Simulation summary

At the PET-OMat-S (machine-learned potential) level, a substitutional Li impurity at the In site (LiIn) (11-fold site) in In3Pt2 (P-3m1) (on 1 of 18 sublattice sites) shows a substitution energy of -0.6 eV.
According to PET-OMat-S (machine-learned potential), Ca2SnTe3 (P-3m1) has a C44 of 31.49 GPa, a Poisson's ratio (Voigt–Reuss–Hill average) of 0.244, a speed of sound (longitudinal, polycrystalline) of 3.743 km s⁻¹, a polycrystalline shear wave velocity of 2.177 km s⁻¹ and a Debye temperature from elastic constants of 223.9 K.